{"formula": "zinc-blende CdTe", "sg": "F-43m", "experiment": "band gap = 1.44 eV (β, 300 K)", "xc": "DFT-PBE", "theoretical band gap [eV]": 0.6}
{"formula": "BeZnS2", "sg": "P-4m2", "case": "+0.5% uniaxial strain along [100]", "xc": "PW91", "hole mass (harmonic mean over directions) [m_e]": 0.447}
{"formula": "Ti2RuMo", "sg": "P4/mmm", "xc": "TPSS", "theoretical band gap [eV]": 0.0}
{"formula": "InAuPdCu", "sg": "P3m1", "case": "on the lattice of InAuPdSn", "xc": "DFT-PBEsol", "mean distance to the nearest neighbour [Å]": 2.677, "mean distance from the Cu site to its 6 nearest neighbours [Å]": 2.761}